First-principles data

Pt(111) without adsorbates, one impact of a neutral 4 eV Xe atom, incident at 45° from the normal, on a line that passes 1.71 Å from Pt at the top and 0.47 Å from Pt at the top, slab at 0 K by r²SCAN molecular dynamics (remark: one trajectory, not a mean) -> largest depth attained by Xe along the inward normal from the uppermost host atom (negative above it) -2.07 Å, minimum over time of the distance from the projectile to the nearest Pt atom 2.33 Å, max. recoil energy (target Pt atoms) 0.49 eV